TlBPAs in No. 160, germanium atom occupying an arsenic lattice site, Ge doping level: 25% by r2SCAN => N(E) within ~0.4 eV of EF 0.152 states/eV per atom
Fe2Co3Ga in No. 123 by PBE => N(E) within ~0.4 eV of EF 0.549 states/eV per atom, spin polarization near EF -33.19 %, highest spin magnetic moment among all atomic sites 2.799 μB
YAgMg in No. 157, neutral magnesium on the silver site, 27 atoms/cell by rev-vdW-DF2 => N(E) within ~0.4 eV of EF 0.845 states/eV per atom
ordered NbS1.5Se0.5 in No. 156, neutral selenium on the sulfur site (site 1 of 3), 24 atoms/cell by PBE (remark: doubtful) => N(E) within ~0.4 eV of EF 0.672 states/eV per atom
AuIn2 in No. 225, cadmium atom occupying an indium lattice site, 1 of 16 replaced by r2SCAN (remark: doubtful) => N(E) within ~0.4 eV of EF 0.309 states/eV per atom
Hf5ZrN6 in P2/m by PBE => N(E) within ~0.4 eV of EF 0.300 states/eV per atom
Hf2SSeTe2 in Cm, Cl substituting for S (site 2 of 2), 1 in 4 by PBE+D3(BJ) => N(E) within ~0.4 eV of EF 0.241 states/eV per atom
ordered Ba0.5Ca0.5Al4 in No. 65 by rSCAN => N(E) within ~0.4 eV of EF 0.259 states/eV per atom